Computed values

Au3 Hf1 Na1 Te4 in P-43m, no. 215; TPSS; hole effective mass (harmonic mean over directions) 0.331 m0
BaAs3 in P21/c; HSE (remark: doubtful); hole effective mass (harmonic mean over directions) 0.907 m0
Cu2 In1 Li1 Se4 Ti1 in P-42m, no. 111; TPSS (remark: doubtful); hole effective mass (harmonic mean over directions) 0.844 m0
C14H12O8S4 in P-1, no. 2, +2% (001) biaxial strain, out-of-plane dimension fixed; r2SCAN+D3(BJ) (remark: doubtful); hole effective mass (harmonic mean over directions) 2.417 m0
Cd4 Se3 Te3 Zn2 in Cm, no. 8; GGA-PBEsol; hole effective mass (harmonic mean over directions) 0.143 m0
In2 Mg1 N4 Zr1 in Pmm2, no. 25; LAK; hole effective mass (harmonic mean over directions) 0.800 m0
NaYbO2 in R-3m; r²SCAN (remark: doubtful); hole effective mass (harmonic mean over directions) 0.982 m0
C3H6N8O6 in P-1, at 2 GPa; r2SCAN+rVV10 (remark: doubtful); hole effective mass (harmonic mean over directions) 3.944 m0
Hf2 La2 O5 Se2 in I4/mmm, no. 139, -1.5% equibiaxial strain in (001); GGA-PBEsol; hole effective mass (harmonic mean over directions) 0.518 m0; strain energy 5.710 meV per atom; mean in-plane stress (negative in compression) -3.282 GPa
CdGeGa2O5 in P3m1; r2SCAN+rVV10 (remark: doubtful); hole effective mass (harmonic mean over directions) 1.481 m0
In2Sc3BN6 in Pm; GGA-PBEsol (remark: doubtful); hole effective mass (harmonic mean over directions) 0.709 m0
Ag1 La5 Se8 in I-4, no. 82; r²SCAN; hole effective mass (harmonic mean over directions) 1.203 m0
CaN6 in Fddd, -3.6% biaxial strain in the (100) plane; HSE (remark: doubtful); hole effective mass (harmonic mean over directions) 3.224 m0
Li2Ta2SeTe3 in P3m1, at 4 GPa; SCAN (remark: doubtful: the cell isn't fully relaxed); hole effective mass (harmonic mean over directions) 0.750 m0
Al5PAs4 in Imm2; LAK; hole effective mass (harmonic mean over directions) 0.352 m0
Al2 S2 Se3 in Cm, no. 8; rev-vdW-DF2; hole effective mass (harmonic mean over directions) 0.399 m0